{"compound": "InAuCu2", "space_group": "#216", "method": "SevenNet-l3i5 (machine-learned potential)", "lowest optical phonon at the zone centre (negative if imaginary) [cm⁻¹]": 79.41}